Computed values

* zinc-blende boron phosphide (F-43m), tantalum substitutional on boron, 1E20 defects/cm3 of charge +2, Ta relaxes away from the ideal site, no phonon scattering by carriers, single-mode RTA, 300 K: PBEsol (partly with r2SCAN force constants) + T-matrix and Boltzmann transport (remark: the same calculation in r2SCAN missed its lab check on dopants that give free carriers; from a small supercell, whose images affect the defect strongly) frequency below which phonons contribute 50% of κL 5.6 THz, Λph at 50% cumulative κph 60 nm
* α-Al2O3 (R-3c), Cu on Al's site, charge +1, spin 1/2, about C1 symmetry, nucleus: Al with 6 O at 1.84 to 1.96 Å, 2.81 Å from the atom with the most spin: DD-PBE0 on HSE06 geometries ²⁷Al CQ -1.94 MHz, atomic spin population (Voronoi partitioning) -0.002 electrons
* α-cristobalite SiO2(101) with 4.9 single silanols per nm², etch step (*O)3Zr(OH) + HF(g) + H2O(g) → (*O)3ZrF + H2O(g) + H2O(g) (HF replacing OH, with H2O as the proton's relay; Zr in place of the reacting Si atom), 1.63 nm² cell: r2SCAN+rVV10 dipole moment change Δμz per cell (z pointing out of the surface, after minus before the step, any volatile product removed) -0.02 e Å
* c-boron nitride, carbon–vacancy defect pair (C_{N}–V_{N}), ground-state configuration in each charge state: DD-r2SCAN (remark: not checked against measurements) min eig(Pij), elastic dipole tensor, q = +1, EF − E_VBM = 0 (positive for expansion) 6.5 eV, median eigenvalue of Pij for q = +1 and EF = Ev (positive = lattice expansion) 9.3 eV, maximum eigenvalue of the elastic dipole tensor Pij for q = +1 and EF = E_VBM (positive = expansive) 11.8 eV
* gaseous Al(SiH3)2⁺, singlet, cation of: bis(silyl)aluminium: ωB97X-D3(BJ) zero-point energy 1.354 eV
* bare Co(0001) versus methylated amorphous SiO2 (SiOCH model) with 2.8 Si-CH3 per nm² and 1.4 OH per nm², initial uptake of bis(ethylcyclopentadienyl)ruthenium with no inhibitor, precursor partial pressure 10 Pa: transition-state theory on optB88-vdW//r2SCAN+rVV10 (no better than guessing on published processes) (remark: r2SCAN+rVV10 missed its lab check on sticking probabilities; first steps on ideal surfaces, not a film's selectivity; one patch of a glass that a learned potential made; the limits are for a further step that takes 1 s or no time; the slab may have a lower form; this approach missed its lab check on selectivity; uptake on Co(0001) may be too high; uptake on SiOCH may be too high) lower bound on the orders of magnitude by which uptake is faster on Co(0001) than on SiOCH at 150 °C 14.3, upper bound on log10 of the uptake-rate ratio, Co(0001) to SiOCH, at 150 °C 18.0
* InGaZnO4 (IGZO) (P2/m), aluminum–fluorine defect pair (Al_{Ga}–F_{i}), ordered-cation model, ground-state structure for each q: HSEsol (remark: not checked against measurements) relaxation volume in charge state 0 6.4 Å^3
* monoclinic hafnium oxide, carbon substitutional on oxygen, O site in a shell of 4 Hf, mean radius 2.20 Å, charge states +1 and 0 with net moments of 1 μB and 0 μB respectively, the +1 state being metastable: HSE (remark: one charge is never the lowest (negative U); such values missed their lab check) structural relaxation energy of the q = +1 state from the atomic positions of the q = 0 state 1.21 eV, Huang-Rhys parameter for charge state +1, from the relaxed geometry of charge state 0 34, accepting-mode phonon energy ħΩ for charge state +1, along the +1/0 configuration coordinate 31 meV, structural relaxation energy of the q = 0 state from the atomic positions of the q = +1 state 1.19 eV, Huang-Rhys parameter for charge state 0, from the relaxed geometry of charge state +1 34, accepting-mode phonon energy ħΩ for charge state 0, along the +1/0 configuration coordinate 30 meV
* orthorhombic tantalum(V) nitride, aluminum substitutional on tantalum, 8f Wyckoff site, 6 N neighbours, mean distance 2.09 Å: DD-RSH-CAM E(2-/2+) - E_VBM 1.23 eV, E_CBM - E(2-/2+) 1.07 eV
* unsupported ultrathin film of alpha-phase Ga2O3 (corundum, R-3c) consisting of 6 cation layers parallel to (0001), hkl in the 5.0 × 5.0 × 13.4 Å cell setting, 2 H2O/22 Å² adsorbed on each face: PBEsol on r2SCAN+rVV10 geometries (remark: the same calculation in r2SCAN+rVV10 missed its lab check) surface energy (mean of both faces, relative to the crystal and free H2O at 0 K) -0.54 J m-2, ΔE per adsorbed H2O with respect to the clean film (negative when adsorption is favored) -1.109 eV
* the aqueous cleavage of the Si-N bond of Si(NH2)F2-NH2 (a cluster model of silicon nitride) by acid hydrolysis with H3O⁺, 3 further explicit waters, etchant at 1 mol/L, a second alternative to the lowest path found, associative path: DLPNO-CCSD(T)/CBS//B3LYP-D4 plus ωB97M-V/SMD solvation (remark: this method missed its lab check; ωB97M-V's Si-N barriers are far below those from measured etch rates) free energy of activation ΔG_act (25 °C, max. rise from reactants or any prior minimum) 67.6 kJ mol⁻¹
* gaseous Si(NC4H8)⁻, triplet, anion of: (pyrrolidino)silicon: ωB97X-D3(BJ) (remark: a ground state's spin is unsure) net atomic charge of silicon in the Hirshfeld scheme -0.58 e, Hirshfeld charge on the pyrrolidino ligand -0.41 e, unpaired spin population on silicon from Hirshfeld analysis 1.70, Hirshfeld spin population on the pyrrolidino ligand 0.30
* the gas-phase reaction BiMe3 → BiMe2 + Me: a collision-limit estimate on CCSD(T)//PBE0-D3(BJ) (remark: not checked against measurements) log10 of an upper bound on the high-pressure rate constant in s⁻¹ at 200 °C -5.4, log10 of an upper bound on the high-pressure rate constant in s⁻¹ at 300 °C -1.2, log10 of an upper bound on the high-pressure rate constant in s⁻¹ at 400 °C 1.6
* gas-phase reaction AlCpI2 → AlCp + I2: transition-state theory on ωB97M(2)//PBE0-D3(BJ) with Lindemann falloff (remark: the same calculation in ωB97M-V missed its lab check on main-group rates; the saddle lies below the separated products; the program warned about an electronic state; a bond opens before this saddle, over an unknown barrier) log10(k_max / s⁻¹) at 300 °C in 100 Pa N2, with k_max an upper bound on the rate constant -13.5
* interstitial hydrogen near the GeO2/Ge(001) heterointerface, depth of 3.7 Å in amorphous GeO2 from interface 1, 1 O neighbor(s) in charge state +1, 1 O neighbor(s) in charge state -1: HISS (remark: one site in one model; the H stays a proton, with its electrons on the stack's own atoms; the same calculation in HSE06 missed its lab check) (+1/0) charge transition level above the Ge VBM 0.80 eV
* clean Si(111)-2×2 with adatoms, band of the umbrella of BH3 bonded to Si (one mode per cell) at the reacting site after the step B2H6(g) → BH3* + BH3(g) (at an adatom and the nearest rest atom (bare Si and bare Si)), 1.5 nm² surface cell: GGA-PBEsol (remark: not checked against measurements; the product may have lower forms; rough, from few k-points) absolute IR intensity A per cell (E ∥ surface, both directions summed) 0.2 km/mol
* lanthanum-doped Hf0.5Zr0.5O2 in the polar Pca2_1 phase, La on 6.25% of cation sites with compensating V_O on 1.56% of O sites, (111) layer biaxially strained by +3%, one Hf15Zr15La2O63 quasirandom cell, no configurational averaging: HSE06 on r2SCAN+rVV10 geometries (remark: not checked against measurements) computed band gap (counting any defect levels) 5.07 eV
* amorphous In-Ga-Zn-O (In:Ga:Zn = 2:2:1), In atom (bonded to 6 O; 2.70 Å from the defect) at interstitial H (charge -1; as a hydroxyl; nearest metals Ga at 2.7 Å, In at 2.7 Å, In at 2.8 Å, In at 2.9 Å and In at 3.1 Å): LAK on r2SCAN geometries (remark: such values missed their lab check, which had only other elements; a learned potential made the glass; metals trap two of the electrons, and in HSE06 such forms are almost never as stable as charge +1) C_Q (e²qQ/h) of ¹¹⁵In 290 MHz
* gas-phase reaction CH3CH2CH2CH2CH3 → CH3CH2CH2CH2 + CH3: rev-vdW-DF2//PBE0-D3(BJ) (remark: not checked against measurements) reaction enthalpy at 298 K 366.4 kJ mol⁻¹
* CuAl2 (I4/mcm), free-standing 0.99 nm thick (110) film, 9 atomic layers, both faces Al-terminated and cut 1.35 Å above the next Al layer, with 4.9 O atoms/nm² adsorbed in an ordered layer on the top face, 300 K, current along [1-1-1]: RPBE on rescaled r2SCAN geometries (remark: not checked against measurements) ballistic electrical conductance per unit transverse length 7.95 G₀/nm, ballistic electrical conductance divided by cross-section area 0.611 ×10¹⁵ S/m², ratio of ballistic conductance per cross-sectional area to that of the bulk 0.629, conductivity ratio σ/σ_bulk assuming equal, constant relaxation times 0.401, ballistic conductance relative to the clean film along the same crystal direction 0.632
* HfCo2Si2 (I4/mmm): PBEsol + Boltzmann transport (remark: the same calculation in r2SCAN missed its lab check) phonon-limited electrical resistivity along a at 295 K 18.5 μΩ·cm, electron-phonon resistivity at 295 K along [001] 7.56 μΩ·cm, direction-averaged phonon-limited resistivity at 295 K 12.5 μΩ·cm
* antipolar Pbca phase of HfO2 with Sc substituted on 6.25% of the cation sites and 1.56% of the O sites vacant for charge compensation, epitaxially strained to the (001) plane of the polar phase at -3% biaxial strain, in its own lowest-energy orientation, single Hf30Sc2O63 SQS: LDA (remark: not checked against measurements) energy above the polar Pca2_1 film -90.4 meV per formula unit
* gaseous Mo(iPrCp)H2⁻, quintet, anion of: dihydrido(isopropylcyclopentadienyl)molybdenum: B2GP-PLYP-D3(BJ)//ωB97X-D3(BJ) (remark: a ground state's spin is unsure) triplet energy relative to the quintet (without ZPE) 0.00 eV
* wurtzite AlN (P63mc), Br on N's site, charge +2, no free-carrier scattering, 1e20 defects/cm³, averaged over directions: PBEsol (partly with r2SCAN force constants) + T-matrix and Boltzmann transport (remark: the same calculation in r2SCAN missed its lab check on dopants that give free carriers; the defect's scattering is probably a little low) decrease in the lattice contribution to the thermal conductivity at room temperature 64 %, additional thermal resistivity at room temperature 5.7 m K/kW